Compound  Symmetry  Functional  Bulk modulus [GPa]
potassium neodymium tungstate  I-4  r²SCAN  79
PtTi15O32  P-4m2  r²SCAN  194
indium(I) selenide  P-3m1  r²SCAN+D4  34
BaTiW29Al4Ge2B32  Cm  r²SCAN  208
lanthanum thorium titanium nitride (La2Th2TiN5)  Immm  r²SCAN  152
intermetallic Sc3PtIn2  P-3m1  r²SCAN  94
barium bismuth aluminum oxide (Ba2BiAlO6)  Fm-3m  r²SCAN+rVV10  151
bismuth gallium oxide (BiGaO3)  I4/m  r²SCAN  64
strontium lanthanum titanium nitride (SrLaTiN3)  C2/c  r²SCAN  100
nickel manganese oxide (Ni3MnO4)  Pm-3m  r²SCAN+U  196
Co5Pt4  Cmcm  r²SCAN  225
lithium calcium titanium oxide (Li2CaTiO4)  Pnma  r²SCAN  66
molybdenum cobalt boride (MoCoB)  Pnma  r²SCAN  329
WTeS  Pnnm  r²SCAN+rVV10  49
lithium nickel gallium oxide (LiNi8Ga3O16)  C2  r²SCAN  182
lutetium yttrium telluride (Lu6Y4Te15)  C2/m  r²SCAN+D4  27